ordered Ge0.375Sn0.625 (Fmm2, No. 42) by GGA-PBEsol => volume 30.2 Å³ per atom
Y6As2Sb3Bi (C2/m, No. 12), -0.5% (001) biaxial strain by r²SCAN => volume 28.2 Å³ per atom